Simulation summary

initially bare Mo(110), then modified (added H: 14.3 per nm²), recoil ejection of H from the surface, kick along the outward normal to the H atom, which has 3 H-Mo bonds to the surface and is outermost, 0.84 nm² cell at 0 K, one trajectory after a recoil of 3.303 eV
functional: r²SCAN molecular dynamics
elevation of H relative to its starting height at an elapsed time of 2.2 fs: 0.54 Å
elevation of H relative to its starting height at an elapsed time of 4.77 fs: 1.07 Å
elevation of H relative to its starting height at an elapsed time of 8.28 fs: 1.58 Å
elevation of H relative to its starting height at an elapsed time of 12.55 fs: 2.00 Å
elevation of H relative to its starting height at an elapsed time of 21.03 fs: 2.57 Å